compound & space group & system & functional & result \\
\hline
D022 VAl$_{3}$ & I4/mmm & Y atom occupying a vanadium lattice site, 1 in 9 & BEEF-vdW & near-Fermi-level density of states (DOS, window half-width ≈ 0.4 eV) 0.336 states/eV per atom \\
Bi1 Cu1 O3(100) surface & Pnma & 9.9 Å film & HSE06 & calculated energy gap 0.0 eV \\